Calculated properties

formula, space group, case, functional, energy relative to the unstrained structure [meV/atom], average of the two in-plane principal stresses (tension taken as positive) [GPa]
Cd3Be3SSe5, P3m1, "-4.5% biaxial strain in the (0001) plane, other dimensions held", PET-MAD-S 1.6+D3(BJ) (machine-learned potential), 38.64, -6.969